Relaxed structures from a DFT study of the aqueous oxidation of the Si-Si bond of SiF3-SiH2F (a cluster model of silicon) by HO2⁻; 3 further explicit waters, multistep oxidation

They can include metastable forms and fragments. Learned potentials proposed many of the starting structures.

The reactants' complex (4 F, 9 H, 5 O and 2 Si atoms, charge -1, singlet), relaxed in B3LYP-D4 in a continuum of water:
20
pbc="F F F"
F 0.86 1.86 0.402
Si 1.141 1.03 1.744
F 0.149 1.641 2.847
F 2.59 1.554 2.214
Si 1.045 -1.277 1.523
F 2.534 -1.805 1.992
O -1.069 -0.328 -2.473
O -1.39 -1.563 -1.747
O 1.509 0.027 -2.298
O -1.164 -0.261 0.925
O -1.994 1.457 -0.894
H 0.922 -1.736 0.133
H 0.124 -1.892 2.494
H -1.29 -1.307 -0.808
H 1.89 -0.369 -3.095
H 0.509 -0.139 -2.375
H -1.503 0.472 0.326
H -1.835 -0.38 1.614
H -1.397 2.22 -0.925
H -1.631 0.794 -1.598

The products' complex (4 F, 9 H, 5 O and 2 Si atoms, charge -1, singlet), relaxed in B3LYP-D4 in a continuum of water:
20
pbc="F F F"
F -0.327 1.971 1.593
Si -0.525 1.807 -0.089
F -1.178 3.316 -0.124
F -0.748 1.724 -1.784
Si 2.161 1.404 -1.502
F 1.869 -0.065 -2.154
O 1.136 1.663 -0.276
O -0.399 -1.754 -1.186
O -1.472 0.451 0.08
O 0.023 -2.836 1.305
O -1.576 -0.913 2.458
H 2.023 2.371 -2.605
H 3.531 1.33 -0.966
H 0.405 -1.411 -1.608
H -1.551 0.08 0.993
H -0.841 -0.95 -0.821
H 0.951 -2.724 1.561
H -0.031 -2.497 0.376
H -2.442 -1.314 2.629
H -1.012 -1.654 2.122

An intermediate (4 F, 9 H, 5 O and 2 Si atoms, charge -1, singlet), relaxed in B3LYP-D4 in a continuum of water:
20
pbc="F F F"
F -3.267 0.713 0.96
Si -1.631 0.61 0.85
F -1.835 -1.088 0.323
F -1.457 2.19 1.449
Si -0.346 -0.393 2.521
F 0.329 0.676 3.576
O -0.213 -1.058 -2.33
O -0.648 -2.302 -1.742
O 1.671 1.767 -0.355
O -0.989 1.048 -0.625
O 2.23 -0.724 -1.34
H -1.13 -1.328 3.37
H 0.802 -1.143 1.948
H -1.115 -1.986 -0.932
H 1.919 2.515 -0.918
H 0.699 1.66 -0.477
H 2.15 0.204 -1.002
H -0.851 0.32 -1.27
H 2.945 -0.7 -1.995
H 0.737 -0.98 -2.012

An intermediate (4 F, 9 H, 5 O and 2 Si atoms, charge -1, singlet), relaxed in B3LYP-D4 in a continuum of water:
20
pbc="F F F"
F 3.312 -1.571 0.437
Si 2.989 -0.378 -0.61
F 4.49 0.182 -0.899
F 2.682 -1.137 -2.01
Si 1.492 1.316 0.078
F 2.549 2.543 -0.558
O 0.523 -1.19 0.022
O 0.551 -0.035 0.898
O -1.487 -0.701 -1.678
O -1.82 0.194 2.143
O -3.518 -0.111 0.041
H 0.431 1.585 -0.929
H 1.436 1.984 1.408
H -0.932 0.099 1.705
H -0.219 -0.988 -0.622
H -1.297 0.111 -2.173
H -2.966 -0.034 0.862
H -1.855 -0.516 2.802
H -4.094 -0.876 0.192
H -2.268 -0.477 -1.108
